Computed values

Calculations on the reaction MeSH → SMe* + H* (by S-H scission, opening one of the surface's Si-O bonds; MeSH = methanethiol) on a-SiO<sub>2</sub> (4.1 OH/nm²) (lateral cell area: 1.45 nm²) with ωB97M-V//r2SCAN+rVV10 with a CCSD(T) cluster correction (remark: r2SCAN+rVV10 missed its lab check on barriers; a lower path may exist; one patch of a glass that a learned potential made; the slab has a lower form) yield a transition-state energy referenced to the reactants at infinite separation of 1.38 eV.